Computed values

HSEsol gives the (100) Cd1 Hg2 Mg2 S5 surface (space group I-4m2) (4.1 Å thick) (remark: doubtful: the cells may differ in a second way, such as a distortion that only some of them made, so their differences needn't come from the stated change) a calculated smallest direct gap of 2.792 eV.
r²SCAN gives a neutral vacancy on the Al sublattice in Al1 As6 Ga5 (space group R3) (48 atoms per supercell) (remark: doubtful: the moment doesn't fit the electron count, so bands are partly filled on this k-mesh) a net spin moment of the cell of 1.25 μB and a largest spin moment on one atom of 0.127 μB.